Simulation summary

According to r²SCAN with spin–orbit coupling, holes in AgAsGa2Se2 [I-4m2, No. 119] (remark: The undoped crystal's own electrons and holes change the coefficient by 10 μV/K or more up to 10¹⁹ per cm³ at 600 K and up to 10¹⁹ at 900 K, and the second set's often at heavier doping and lower temperature too. Those values, of which some even have their sign reversed, hang on the gap, and on giving electrons and holes the same relaxation time. r2SCAN usually makes a gap too narrow. HSE06 gives these bands a gap of 0.84 eV) has a Seebeck coefficient at 300 K (doping 1e+18 per cm³) of 466 μV/K, a Seebeck coefficient at 300 K (doping 1e+19 per cm³) of 291 μV/K, a Seebeck coefficient at 300 K (doping 1e+20 per cm³) of 154 μV/K and a Seebeck coefficient at 300 K (doping 1e+21 per cm³) of 60 μV/K. According to r2SCAN, barium strontium yttrium oxide (BaSr2Y6O12) [P-6, No. 174] has a mean on site force constant (Ba) of 82 N/m, a mean on site force constant (Sr) of 134 N/m, a mean on site force constant (Y) of 238 N/m and a mean on site force constant (O) of 140 N/m. At the r²SCAN+rVV10 level, Ca6N2Te3 [R-3c, No. 167] (at a temperature of 300 K) shows a lattice thermal conductivity of 2.6 W/(m K), an isotopically pure lattice thermal conductivity of 2.6 W/(m K), a lattice thermal conductivity in 100 nm grains of 1.9 W/(m K), a lattice thermal diffusivity of 1.7 mm²/s, an isochoric heat capacity of 1.54 MJ/(m³ K) and a heat capacity weighted anharmonic linewidth percent of frequency of 2.7. According to r2SCAN, La2InSbO7 [Imma] (at 300 K) has a frequency below which heat is carried (50%) of 56 cm-1 and a frequency below which heat is carried (90%) of 179 cm-1.